First-principles data

## Al6PdLa2, slab model of the (10-10) surface, with a thickness of about 10 Å, orientation given in the ordered crystal's own axes
r2SCAN results
work function: 3.1 eV

## (100) RhLaBa2 surface [P4/nmm], 12.3-Å-thick slab
HSE06 results
work function: 2.4 eV

## (10-11) AlGaFe3 surface [R-3m], 12.5-Å-thick slab
PBEsol results
work function: 4.4 eV

## TaHf2S4Se2 [C2/m], 2D slab, 1L
SCAN+rVV10 results
work function: 5.2 eV